First-principles data

r²SCAN run on SnSb2S2Te2 [R3m], sheet, 2 layers (remark: doubtful) finished: CBM depth below vacuum = 4.08 eV